First-principles data

At the r²SCAN level, manganese copper nitride (Mn3CuN) [P4/mmm] shows a formation energy per atom of -0.29 eV atom⁻¹. At the r2SCAN+U level, Cs3MnBr5 [I4/mcm] shows a calculated density of 3.89 g/cm3 and an energy relative to the most stable decomposition products of -6 meV per atom. Measurements on it find a density of 3.95 g/cm³ (Cs3CoCl5 type, X-ray density, X-ray powder diffraction). At the PBE level, Ti9O [C2/m] shows a V/N of 16.0 Å³ per atom. At the r²SCAN level, KTaS3 [Cmc21] shows a calculated minimum vertical gap between the valence and conduction bands of 1.21 eV. At the r²SCAN level, WFeP [Pnma] (remark: the magnetic order is undecided) shows a largest local moment of 0.17 Bohr magnetons, a net magnetization of 0.00 T, a magnitude of the spin polarisation of the Fermi-level density of states of 0.0 % and an energy gain of the FM state over the most stable alternative spin configuration of -1 meV per magnetic atom. According to r2SCAN+rVV10, RbMn2TaS4 [Cm] has a calculated density of 3.68 g/cm3, an energy relative to the most stable decomposition products of 262 meV per atom and an atomisation energy per atom of 4.57 eV atom⁻¹. At the r2SCAN+rVV10 level, Ra4Ba2Au3As3 [P-3m1] shows a G of 23 GPa and a modulus of elasticity of 58 GPa. At the an optimally tuned hybrid (PBE-based) level, aluminium azide (Al(N3)3) [R-3] shows a calculated E_g^dir − E_g (optimally tuned hybrid) of 0.50 eV, a tuned short-range exact-exchange admixture of 42.4 % and a WF spread Ω for the orbital used to tune the hybrid of 2.31 Å². At the r²SCAN level, clinopyroxene NaTiSi2O6 shows a calculated density of 3.38 g/cm3, an energy relative to the most stable decomposition products of -15 meV per atom and an atomisation energy per atom of 6.17 eV atom⁻¹. According to r²SCAN, calcium acetylide (CaC2) [Immm] has a formation energy per atom of 0.00 eV atom⁻¹. In experiments on CaC2 (α), the formation enthalpy is -62.76 kJ/mol, or -0.2168 eV/atom (298 K). According to r²SCAN, Ba2Be2HfO6 [Immm] has a V/N of 12.4 Å³ per atom. At the PBE level, W2FeCoP2 [Pmc21] shows a formation energy per atom of -0.45 eV atom⁻¹.